RPBE predicts that ordered Cd0.25Zn0.75O [Cm, monoclinic] (+1% uniaxial strain along [100]) has an electron effective mass of 0.10 m0.
PET-OMAD-S (machine-learned potential) gives Au3Cu3Sn5Bi [P3m1] (+0.8% biaxial strain in the (0001) plane) a mean atomic volume of 21 Å3/atom.